Simulation summary

According to v2-sregTM, PbSi3Ge4 [R3m] (-2.25% biaxial strain in the (0001) plane) has a D(E) averaged from about 0.2 eV below to about 0.2 eV above E_F of 0.176 states/eV per atom.
According to WC, orthorhombic Au5Mn [Cmmm] has a D(E) averaged from about 0.2 eV below to about 0.2 eV above E_F of 0.394 states/eV per atom, a spin polarisation in the vicinity of the Fermi level of -22.66 % and a largest local magnetic moment (spin contribution) of 4.105 Bohr magnetons.
At the DFT (PBEsol) level, tetragonal Al3Ru2 [I4/mmm] (shear strain of +2.25% between the [100] and [001] directions) shows a D(E) averaged from about 0.2 eV below to about 0.2 eV above E_F of 0.280 states/eV per atom, an energy relative to the unstrained structure of 2.588 meV/atom and a tangential stress of 2.712 GPa.
According to DFT-LDA, cubic Ni2Ti [Fd-3m] has a D(E) averaged from about 0.2 eV below to about 0.2 eV above E_F of 1.369 states/eV per atom.
At the DFT-LDA level, tetragonal Mo7Ti [P4/mmm] shows a D(E) averaged from about 0.2 eV below to about 0.2 eV above E_F of 0.522 states/eV per atom.
At the HSE12 level, tetragonal InNbTa2 [P4/mmm] (fixed Zr2NbIn cell) shows a D(E) averaged from about 0.2 eV below to about 0.2 eV above E_F of 0.422 states/eV per atom.
According to HSE06 hybrid DFT, orthorhombic AuAgLa2 [Amm2] has a D(E) averaged from about 0.2 eV below to about 0.2 eV above E_F of 0.614 states/eV per atom and a mean Fermi velocity ⟨v_F⟩ of 4.096 10⁵ m/s.
According to PBEsol+SOC, Co2IrZn [P4/mmm] has a D(E) averaged from about 0.2 eV below to about 0.2 eV above E_F of 1.600 states/eV per atom, a largest local magnetic moment (spin contribution) of 1.712 Bohr magnetons and a largest magnitude of the atomic orbital moment μ_L of 0.125 Bohr magnetons.
According to optB88-vdW, Si2CGe [P-4m2] (-0.5% uniaxial strain along [100]) has a D(E) averaged from about 0.2 eV below to about 0.2 eV above E_F of 0.047 states/eV per atom.
According to HSE06 hybrid DFT, NbWSe4 [Cm] has a D(E) averaged from about 0.2 eV below to about 0.2 eV above E_F of 0.362 states/eV per atom.
At the DFT-LDA level, orthorhombic Sc3La2P4As [Imm2] (+2.4% equibiaxial strain in (010), other strain components zero) shows a D(E) averaged from about 0.2 eV below to about 0.2 eV above E_F of 0.128 states/eV per atom.
According to vdW-DF3-opt1, VB2 [R-3m] (-0.8% uniaxial strain along [0001]) has a D(E) averaged from about 0.2 eV below to about 0.2 eV above E_F of 0.193 states/eV per atom.